DFT results

When SrAsP₂ (space group #8) is calculated with MACE-MPA-0 (machine-learned potential), the transverse speed of sound in a polycrystal is 2.477 km/s and the elastic Debye temperature is 286.8 K.
When V₄Pd₄Ag₃Au (space group #5) is calculated with PET-OMat-S (machine-learned potential), the transverse speed of sound in a polycrystal is 2.407 km/s and the elastic Debye temperature is 323.6 K.
When K3NaAg2SbBi (space group Pm) is calculated with SevenNet-l3i5 (machine-learned potential), the transverse speed of sound in a polycrystal is 1.272 km/s and the elastic Debye temperature is 130.0 K.
We ran DFT (r2SCAN) on In₂Pd₄SnSbBi₂ (space group #8) and found that its transverse speed of sound in a polycrystal is 1.632 km/s and its elastic Debye temperature is 193.5 K.
We ran PET-OMat-S (machine-learned potential) on Nb₂Mn₂FeAl (space group #63) and found that its transverse speed of sound in a polycrystal is 3.262 km/s and its elastic Debye temperature is 451.9 K.
We ran DFT (r2SCAN) on Ba₂ZrTaO₆ (space group #225) and found that its transverse speed of sound in a polycrystal is 3.574 km/s and its elastic Debye temperature is 488.1 K.
When Zr₅NbB₄C (space group #12) is calculated with MACE-MPA-0 (machine-learned potential), the transverse speed of sound in a polycrystal is 3.941 km/s and the elastic Debye temperature is 527.4 K.
When CsHgBrCl₂ (space group #11) is calculated with DFT (PBEsol), the transverse speed of sound in a polycrystal is 0.879 km/s and the elastic Debye temperature is 88.26 K.
When Pd₃PtSn₈ (space group #221) is calculated with PET-MAD-S 1.6 (machine-learned potential), the transverse speed of sound in a polycrystal is 1.540 km/s and the elastic Debye temperature is 182.2 K.
We ran DFT (r2SCAN) on Rb₂Li₂ZnCdSe₄ (space group #21) and found that its transverse speed of sound in a polycrystal is 1.890 km/s and its elastic Debye temperature is 211.6 K.
When Be₂SnPbSb₄ (space group #82) is calculated with PET-OMAD-S (machine-learned potential), the transverse speed of sound in a polycrystal is 1.956 km/s and the elastic Debye temperature is 214.0 K.
When CaMg₅Se₆ (space group #12) is calculated with DFT (PBEsol), the transverse speed of sound in a polycrystal is 3.114 km/s and the elastic Debye temperature is 371.9 K.